Mo<sub>4</sub>S<sub>3</sub>Se<sub>5</sub> (P3m1, #156), Sb incorporated on the S sublattice (site 3 of 3), 1 out of 9 by PBE+D3(BJ) => lattice parameter a 3.245 angstrom, lattice constant c 24.86 angstrom, average bond length at the dopant site (3 nearest neighbors) 2.731 angstrom, relative change in volume per atom 0.742 %
2H-WS<sub>2</sub> (P6<sub>3</sub>/mmc, #194), two-dimensional structure, N = 2 layers by rev-vdW-DF2 => cleaving energy 0.38 J m-2
Pb3CdSe2Te2 (R-3m), neutral Te-on-Se antisite, 32-atom cell, from the pure elements by GGA-PBEsol => formation energy E<sub>f</sub> 0.43 eV
intermetallic MoRu<sub>3</sub> (P6<sub>3</sub>/mmc, #194), neutral missing Mo atom, Mo-rich limit, 24-atom supercell by r²SCAN => formation energy E<sub>f</sub> 3.33 eV